crystal, space group, case, theory, remark, result
TiF4 adsorbed on Al-terminated γ-TiAl(110) precovered with 6.6 C2H5 per nm², -, in-plane cell area 1.37 nm², r²SCAN+rVV10//rev-vdW-DF2, "the same calculation in rev-vdW-DF2 missed its lab check on clean surfaces; the surface itself rearranges; the layer rearranges into a higher form than its reference, and a lower one may exist; may include a further rebuilding of the surface; the slab's lower magnetic state isn't used", adsorption energy ΔE_ads (exothermic negative) -0.64 eV; change in E_ads with respect to the pristine surface (positive = less strongly bound) 2.25 eV
AlH3(N(CH3)3) adsorbed on Al-terminated RuAl(100) precovered with 2.5 (EtCp) per nm², -, in-plane cell area 1.61 nm², optB88-vdW//rev-vdW-DF2, "the same calculation in rev-vdW-DF2 missed its lab check on clean surfaces; the layer rearranges into a higher form than its reference, and a lower one may exist; the search may have missed a lower arrangement of the layer; the clean surface's cell may differ in width", change in E_ads with respect to the pristine surface (positive = less strongly bound) 0.57 eV
zinc-blende SiGe, F-43m, "interstitial Co, an ordered alloy, charge 0, spin 3/2, about Td symmetry, nucleus: Si with 4 Ge at 2.40 Å, 4.61 Å from the atom with the most spin, mean of 12 alike", HSE, the isotropic part lacks core polarization, ²⁹Si A-tensor principal component of least magnitude -2.44 MHz; intermediate-magnitude principal value of the ²⁹Si hyperfine tensor -2.85 MHz; largest-magnitude principal value of the ²⁹Si hyperfine tensor -4.16 MHz
"near-interface V_P at the HfO2/InP(001) interface, In-terminated", -, "2.0 Å into the InP from interface 2, the lower cation-terminated (001) face of InP against HfO2, at a site bonded to 4 In", HSE, one site in one model; the defect moves or rebonds away from this site, total spin magnetisation in charge state -3 0.00 μ_B; closest In–In distance across the vacancy at charge -3 2.78 Å
amorphous In-Ga mixed oxide with a molar In-to-Ga ratio of 3:1, -, "O atom (bonded to 3 In and 1 Ga; to 2 In and 1 Ga without the defect; 3.21 Å from the defect) at an O vacancy with one H 3.7 Å away (charge -1; as H on metal; the missing O was bonded to 2 In and 1 Ga; the metals nearest to the vacant site are In at 2.0 Å, In at 2.0 Å, In at 3.4 Å, In at 3.4 Å and In at 3.5 Å)", r²SCAN, "not checked against measurements; a learned potential made the glass; metals trap two of the electrons, and in HSE06 such forms are almost never as stable as charge +1; without the cell's charged background, about 0.2 eV higher per unit of positive charge; with the core hole its sign may differ", initial-state O 1s binding energy relative to the average for oxygen in the defect-free film 0.16 eV; initial-state O 1s core-level binding energy shift relative to the same atom in the defect-free structure 0.13 eV
α-Al2O3, R-3c, "In on Al's site, net spin 1 μB at charge -1 and 0 μB at charge -2", DD-r²SCAN, one charge is never the lowest (negative U); such values missed their lab check, structural relaxation energy of the q = -1 state from the atomic positions of the q = -2 state 1.55 eV; Huang–Rhys factor S for relaxation in charge state -1 from the geometry of charge state -2 32; effective vibrational quantum ħΩ at charge -1 along the generalized coordinate Q between charge states -1 and -2 41 meV; structural relaxation energy of the q = -2 state from the atomic positions of the q = -1 state 1.46 eV; Huang–Rhys factor S for relaxation in charge state -2 from the geometry of charge state -1 31; effective vibrational quantum ħΩ at charge -2 along the generalized coordinate Q between charge states -1 and -2 39 meV
monoclinic zirconia, "P2_1/c, no. 14", "Ca_Zr-V_O associate, charge -1, spin 1/2, on the O site with 3 Zr at a mean 2.09 Å, about C1 symmetry, nucleus: Zr with 6 O at 2.05 to 2.27 Å, 3.48 Å from the atom with the most spin", PBEsol on HSE06 geometries, -, N↑ − N↓ in the atom's Voronoi cell 0.239 electrons
oxygen vacancy (V_O) in the vicinity of the β-Ga2O3(010)/amorphous SiO2 interface, -, "3.7 Å into β-Ga2O3 from interface 1, site bonded to 3 Ga", HSE, one site in one model; a metastable level; this method missed its lab check, (+2/+1) trap energy level above the β-Ga2O3 valence band (ET − EV) 3.34 eV; transition level below conduction band of β-Ga2O3 (+2/+1) 0.85 eV; (+2/+1) charge transition level above the VBM of amorphous SiO2 3.81 eV; CTL (+2/+1) depth below the a-SiO2 CBM 3.66 eV; (+1/0) trap energy level above the β-Ga2O3 valence band (ET − EV) 2.82 eV; transition level below conduction band of β-Ga2O3 (+1/0) 1.37 eV